Within Boltzmann equation in r²SCAN+U, CmVO4 (space group I41/amd, No. 141) is found to have a share of the lattice thermal conductivity that is tunnelling between modes at 600 K by the Boltzmann equation in r2SCAN+U of 9.76 % and a mean width of the phonons, as a share of their frequency, at 600 K by the Boltzmann equation in r2SCAN+U of 4.49 %.